Calculated properties

Task: estimate the r²SCAN+SOC result for ZrTiAu6 in C2/m.
Answer: near-Fermi-level density of states (DOS, window half-width ≈ 0.4 eV) 0.586 states/eV per atom

Task: estimate the DFT-r2SCAN result for monoclinic Sc2Zn2Si in C2/m.
Answer: unit-cell parameter a 4.179 Å, cell length b 12.98 Å, cell length c 3.135 Å, ρ_calc 4.858 g/cc, mean nearest-neighbour distance 2.641 Å and average distance d_avg from Si to the 2 nearest atoms 2.597 Å

Task: estimate the DFT-HSE06 result for a neutral missing Se atom (3-fold site) in monoclinic PdV2S2Se4 in C2/m (27-atom supercell).
Answer: cell spin magnetic moment 3 Bohr magnetons and largest atomic spin magnetic moment 1.338 Bohr magnetons

Task: estimate the DFT-r2SCAN result for orthorhombic PtPdAg14 in Amm2.
Answer: unit-cell parameter a 9.456 Å, cell length b 5.799 Å and cell length c 9.901 Å

Q: What does DFT-PBEsol give for orthorhombic Mg4La2NdAg4 in Immm?
A: The average distance d_avg from Nd to the 13 nearest atoms is 3.559 Å.

Q: What does DFT-r2SCAN give for the (100) face of tetragonal FeCoPt4Ni2 in I4/mmm (7.6 Å thick film) (remark: doubtful: it includes the strain energy of another functional's geometry)?
A: The specific surface energy is 2.3 J/m^2.

Q: What does DFT-r2SCAN give for a neutral missing O atom (site 2 of 4) in orthorhombic W2TiVO8 in Imm2 (36-atom supercell, referenced to the pure elements) (remark: doubtful: the cells may be in different spin or electronic states, so their differences needn't come from the stated change)?
A: The formation energy is 4.3 eV.

Q: What does DFT-r2SCAN give for Co2Se3 in R-3c?
A: The compression modulus is 118 GPa.

Task: estimate the DFT (LDA) result for the (11-20) face of wurtsalt ZnZrN2 (9.8 Å thick film) (remark: doubtful: it includes the strain energy of another functional's geometry).
Answer: specific surface energy 1.7 J/m^2

Q: What does DFT-r2SCAN give for the (10-10) surface of Ca2PbBr6 in P-31m (18.9 Å film)?
A: The ionization potential (IP) is 6.6 eV.

Q: What does r²SCAN+SOC give for the (11-20) surface of Mg3Y2Au4 in P-3m1 (9.5 Å film) (remark: doubtful)?
A: The near-Fermi-level density of states (DOS, window half-width ≈ 0.2 eV) is 0.550 states/eV per atom.

Task: estimate the PET-OMAD-S (machine-learned potential) result for tetragonal AgCd2GaS4 in I-42m.
Answer: elastic stiffness c44 26.74 GPa, Poisson's ratio (Hill) 0.360, longitudinal sound velocity vl (polycrystalline) 4.306 km s⁻¹, aggregate shear-wave velocity VS 2.012 km s⁻¹ and Debye temperature ΘD from the average sound velocity 237.8 K

Task: estimate the DFT-r2SCAN result for a neutral missing Sn atom (site 2 of 2) in orthorhombic MgSnO2 in Fmm2 (36-atom supercell).
Answer: cell spin magnetic moment 2 Bohr magnetons and largest atomic spin magnetic moment 0.115 Bohr magnetons

Task: estimate the r²SCAN+D3(BJ)-ATM result for Zn substituting for Ga (site 2 of 2) in In3GaO6 in R-3 (1 in 4).
Answer: substitution energy 3.3 eV

Q: What does HISS give for Ir substituting for Ni in L12 Ni3Sn in Pm-3m (1 in 24)?
A: The near-Fermi-level density of states (DOS, window half-width ≈ 0.4 eV) is 0.469 states/eV per atom.

Q: What does r²SCAN+SOC give for the (010) surface of KTlCdSnTe4 in I222 (8.4 Å film)?
A: The specific surface energy is 0.2 J/m^2.

Q: What does DFT-r2SCAN give for a neutral missing Co atom in trigonal Co2In3 in P-3m1 (In-rich limit, 30-atom supercell) (remark: doubtful: the cells may differ in a second way, such as a distortion that only some of them made, so their differences needn't come from the stated change)?
A: The formation energy is -0.6 eV.

Q: What does r²SCAN+rVV10 give for the (110) surface of Mn2FePdNi2 in P4mm (3.9 Å film) (remark: doubtful)?
A: The spin polarization near EF is -41.83 %.

Q: What does DFT-r2SCAN give for Ag replacing Mg (site 1 of 2) in clinopyroxene magnesium metagermanate in C2/c (1 out of 8)?
A: The unit-cell parameter a is 9.678 Å, the cell length b is 9.102 Å, the cell length c is 5.168 Å, the average bond length at the dopant site (6 nearest neighbors) is 2.245 Å and the relative variation of the volume per atom is 2.694 %.

Q: What does DFT-r2SCAN give for a neutral missing Ir atom in cubic HfIrCoAl in F-43m (32-atom supercell)?
A: The near-Fermi-level density of states (DOS, window half-width ≈ 0.4 eV) is 0.319 states/eV per atom, the spin polarization near EF is 47.78 %, the cell spin magnetic moment is 5.058 Bohr magnetons and the largest atomic spin magnetic moment is 1.301 Bohr magnetons.

Q: What does DFT-PBEsol give for the (010) face of orthorhombic cesium tribromide in Pnma (13.1 Å thick film)?
A: The theoretical smallest direct gap is 2.238 eV.

Task: estimate the r²SCAN+SOC result for Si substituting for C in V3GaC in Cmcm (1 in 6).
Answer: near-Fermi-level density of states (DOS, window half-width ≈ 0.4 eV) 0.661 states/eV per atom

Task: estimate the vdW-DF-cx result for Hg replacing In in orthorhombic ordered In0.5Ga0.5Sb in C222 (1 out of 8) (remark: doubtful: it includes the strain energy of another functional's geometry).
Answer: substitution energy -0.1 eV

Q: What does DFT-HSE06 give for the (100) face of monoclinic Pt6Ag5 in C2/m (14.7 Å thick film) (remark: doubtful: it includes the strain energy of another functional's geometry)?
A: The specific surface energy is 1.7 J/m^2.

Q: What does DFT-PBEsol give for the (100) face of monoclinic Co2Cu5 in C2/m (4.1 Å thick film)?
A: The specific surface energy is 2.1 J/m^2.

Task: estimate the AM05 result for a neutral missing Cs atom in orthorhombic cesium tin fluoride in Pnma (40-atom supercell, referenced to the pure elements) (remark: doubtful: it includes the strain energy of another functional's geometry).
Answer: formation energy 4.9 eV

Q: What does DFT-r2SCAN give for TiTa2Ge6 in C222?
A: The near-Fermi-level density of states (DOS, window half-width ≈ 0.2 eV) is 0.273 states/eV per atom.

Task: estimate the PET-OMAD-S (machine-learned potential) result for orthorhombic Rh4Cu2Ag3 in Immm.
Answer: V/N 14 A^3/atom

Q: What does DFT-r2SCAN give for the (100) surface of Au5In2 in C2/c (13.1 Å film)?
A: The work function Φ is 4.5 eV.

Task: estimate the BLYP result for Al replacing Ge (4-fold site) in a sheet of Ge2Te3 (25% Al-doped).
Answer: work function Φ 5.0 eV

Q: What does DFT-r2SCAN give for tetragonal ordered HfCuSn0.5Si0.5P in P-4m2?
A: The theoretical Eg is 0.0 eV.

Task: estimate the DFT-HSE06 result for the (100) face of tetragonal Fe2ZnAl in I-4m2 (3.6 Å thick film) (remark: doubtful: it includes the strain energy of another functional's geometry).
Answer: specific surface energy 1.7 J/m^2